Calculated properties

- TlCuSe [P63/mmc]: BEEF-vdW (remark: doubtful: differences from other cells or methods may come from unequal k-meshes, smearings or other settings) c44 13.91 GPa
- Zn2WMoN4 [No. 187]: SevenNet-0 (machine-learned potential) c44 67.84 GPa, Poisson's ratio (Voigt–Reuss–Hill average) 0.377, longitudinal sound velocity vl (polycrystalline) 6.822 km s⁻¹, transverse elastic wave velocity in the polycrystal 3.029 km s⁻¹, elastic-constant Debye temperature TD 477.5 K